Computed values

With r²SCAN, we obtain for LaInAl [Pnma, No. 62] an occupation n_5d per La atom of 2.2, a La 5d-band center vs. E_F (occupied states) of -1.77 eV, an occupation n_4f per La atom of 0.1, a La 4f-band center vs. E_F (occupied states) of -1.40 eV, an occupation n_5s per In atom of 1.0 and an In 5s-band center vs. E_F (occupied states) of -5.94 eV. Calculations on Tl2NiAsF6 [P-1, No. 2] with r²SCAN+U yield an occupation n_4s per As atom of 1.8, an occupied As 4s band center relative to the valence band maximum of -8.73 eV, an occupation n_4p per As atom of 1.8, an occupied As 4p band center relative to the valence band maximum of -3.77 eV, an occupation n_2p per F atom of 5.6 and an occupied F 2p band center relative to the valence band maximum of -4.53 eV. With r²SCAN+rVV10, we obtain for NaIn5I6 [C2/m, No. 12] an occupation n_5s per In atom of 1.9, an occupied In 5s band center relative to the valence band maximum of -3.27 eV, an occupation n_5p per In atom of 1.0, an occupation n_5p per I atom of 5.3 and an occupied I 5p band center relative to the valence band maximum of -2.70 eV. Calculations on C28H24Cu2N6O12 [P-1, No. 2] with r²SCAN+rVV10 yield an occupation n_2p per C atom of 2.7, an occupied C 2p band center relative to the valence band maximum of -5.25 eV, an occupation n_2p per O atom of 4.7 and an occupied O 2p band center relative to the valence band maximum of -3.67 eV. Calculations on CeCoSi [P4/nmm, No. 129] with r²SCAN yield an occupation n_5d per Ce atom of 2.5, a Ce 5d-band center vs. E_F (occupied states) of -2.12 eV, an occupation n_4f per Ce atom of 1.1, a Ce 4f-band center vs. E_F (occupied states) of -0.50 eV, an occupation n_3d per Co atom of 7.9 and a Co 3d-band center vs. E_F (occupied states) of -2.05 eV. Calculations on Sr3AgSn3 [C2/m, No. 12] with r²SCAN yield an occupation n_4d per Ag atom of 9.8, an Ag 4d-band center vs. E_F (occupied states) of -4.77 eV, an occupation n_5s per Sn atom of 1.6, a Sn 5s-band center vs. E_F (occupied states) of -7.14 eV, an occupation n_5p per Sn atom of 3.6 and a Sn 5p-band center vs. E_F (occupied states) of -1.75 eV. Calculations on Hf4Fe4Ge7 [I4/mmm] with r²SCAN yield an occupation n_4p per Ge atom of 3.0 and a Ge 4p-band center vs. E_F (occupied states) of -3.88 eV. With r²SCAN, we obtain for K3Sr(CO3)(PO4) [P2_1/m, No. 11] an occupation n_2p per O atom of 5.0 and an occupied O 2p band center relative to the valence band maximum of -2.29 eV. Calculations on CsNa2NpO5 [Immm, No. 71] with r²SCAN yield an occupation n_5p per Cs atom of 5.9, an occupied Cs 5p band center relative to the valence band maximum of -7.05 eV, an occupation n_6d per Np atom of 1.8, an occupied Np 6d band center relative to the valence band maximum of -3.34 eV, an occupation n_5f per Np atom of 3.6 and an occupied Np 5f band center relative to the valence band maximum of -2.15 eV. With r²SCAN+U, we obtain for CoP2O7 [P-1, No. 2] an occupation n_3d per Co atom of 6.9, an occupied Co 3d band center relative to the valence band maximum of -3.73 eV, an occupation n_3p per P atom of 1.1, an occupied P 3p band center relative to the valence band maximum of -5.41 eV, an occupation n_2p per O atom of 4.9 and an occupied O 2p band center relative to the valence band maximum of -3.09 eV. With r²SCAN, we obtain for Rh2Pt8Zn [C2/m, No. 12] an occupation n_4d per Rh atom of 8.2, a Rh 4d-band center vs. E_F (occupied states) of -2.70 eV, an occupation n_5d per Pt atom of 9.0, a Pt 5d-band center vs. E_F (occupied states) of -3.52 eV, an occupation n_3d per Zn atom of 10 and a Zn 3d-band center vs. E_F (occupied states) of -7.24 eV. With r²SCAN+rVV10, we obtain for C12H10N2 [Pc] an occupation n_2p per C atom of 2.8, an occupied C 2p band center relative to the valence band maximum of -4.85 eV, an occupation n_1s per H atom of 0.7, an occupied H 1s band center relative to the valence band maximum of -5.82 eV, an occupation n_2p per N atom of 3.6 and an occupied N 2p band center relative to the valence band maximum of -3.26 eV. With r²SCAN, we obtain for Ni7InAs2 [I4/mmm, No. 139] an occupation n_4s per As atom of 1.6, an As 4s-band center vs. E_F (occupied states) of -12.86 eV, an occupation n_4p per As atom of 3.9 and an As 4p-band center vs. E_F (occupied states) of -5.32 eV. Calculations on Li2MnZrS4 [P2/m, No. 10] with r²SCAN yield an occupation n_3d per Mn atom of 5.3, an occupied Mn 3d band center relative to the valence band maximum of -2.84 eV, an occupation n_4d per Zr atom of 2.6, an occupation n_3p per S atom of 5.0 and an occupied S 3p band center relative to the valence band maximum of -3.24 eV. With r²SCAN+rVV10, we obtain for BaSr2Pd2 [Cmc21] an occupation n_5p per Ba atom of 6.0, a Ba 5p-band center vs. E_F (occupied states) of -14.04 eV, an occupation n_4d per Pd atom of 9.7 and a Pd 4d-band center vs. E_F (occupied states) of -2.69 eV. With r²SCAN+rVV10, we obtain for Tl3BiPu2Te6 [C2/m, No. 12] an occupation n_6d per Pu atom of 2.1, an occupation n_5f per Pu atom of 5.4, an occupied Pu 5f band center relative to the valence band maximum of -0.81 eV, an occupation n_5s per Te atom of 1.7, an occupied Te 5s band center relative to the valence band maximum of -10.62 eV and an occupation n_5p per Te atom of 4.4. Calculations on Ta2CoIrGe2 [Pm, No. 6] with r²SCAN yield an occupation n_5d per Ta atom of 3.9, an occupied Ta 5d band center relative to the valence band maximum of -2.39 eV, an occupation n_3d per Co atom of 7.9, an occupied Co 3d band center relative to the valence band maximum of -1.82 eV, an occupation n_5d per Ir atom of 7.9 and an occupied Ir 5d band center relative to the valence band maximum of -3.39 eV. With r²SCAN, we obtain for Sc2CoAuGa4 [Amm2, No. 38] an occupation n_4s per Ga atom of 1.1, a Ga 4s-band center vs. E_F (occupied states) of -6.85 eV, an occupation n_4p per Ga atom of 2.4 and a Ga 4p-band center vs. E_F (occupied states) of -3.35 eV. Calculations on ordered PdGa0.25Al0.75 [R-3m, No. 166] with r²SCAN yield an occupation n_3p per Al atom of 2.1 and an Al 3p-band center vs. E_F (occupied states) of -4.38 eV. With r²SCAN, we obtain for Zr2InN [Cmcm] an occupation n_4d per Zr atom of 2.8, a Zr 4d-band center vs. E_F (occupied states) of -2.73 eV, an occupation n_5s per In atom of 1.0, an In 5s-band center vs. E_F (occupied states) of -6.55 eV, an occupation n_5p per In atom of 2.2 and an In 5p-band center vs. E_F (occupied states) of -3.19 eV. With r²SCAN, we obtain for Ti2NbZn2 [P-1, No. 2] an occupation n_3d per Ti atom of 3.0, a Ti 3d-band center vs. E_F (occupied states) of -1.33 eV, an occupation n_4d per Nb atom of 4.8, a Nb 4d-band center vs. E_F (occupied states) of -1.68 eV, an occupation n_3d per Zn atom of 9.9 and a Zn 3d-band center vs. E_F (occupied states) of -7.24 eV. Calculations on WPd7Pt4 [P-1, No. 2] with r²SCAN yield an occupation n_5d per W atom of 4.6, a W 5d-band center vs. E_F (occupied states) of -3.73 eV, an occupation n_4d per Pd atom of 9.2, a Pd 4d-band center vs. E_F (occupied states) of -2.93 eV, an occupation n_5d per Pt atom of 8.9 and a Pt 5d-band center vs. E_F (occupied states) of -3.33 eV. Calculations on Ta4Nb5V [P4/mmm, No. 123] with r²SCAN yield an occupation n_5d per Ta atom of 4.0, a Ta 5d-band center vs. E_F (occupied states) of -1.66 eV, an occupation n_4d per Nb atom of 4.3, a Nb 4d-band center vs. E_F (occupied states) of -1.77 eV, an occupation n_3d per V atom of 3.8 and a V 3d-band center vs. E_F (occupied states) of -1.59 eV. Calculations on La4Ni3FeO12 [P-1] with r²SCAN+U yield an occupation n_3d per Fe atom of 5.6, a Fe 3d-band center vs. E_F (occupied states) of -6.39 eV, an occupation n_2p per O atom of 4.9 and an O 2p-band center vs. E_F (occupied states) of -3.07 eV.